{"formula": "Ag2MgSnSe4", "sg": "P-42m", "xc": "Boltzmann equation in r2SCAN", "mean ratio of phonon line width to phonon frequency at 300 K (DFT-BTE, r2SCAN) [%]": 8.03}
{"formula": "cubic Sc3MoO6", "sg": "Ia-3", "case": "temperature: 300", "xc": "Boltzmann equation in r2SCAN", "mean ratio of phonon line width to phonon frequency at 300 K (DFT-BTE, r2SCAN) [%]": 0.92, "Wigner coherence term as a fraction of the total lattice thermal conductivity at 300 K (r2SCAN, Boltzmann transport) [%]": 6.40}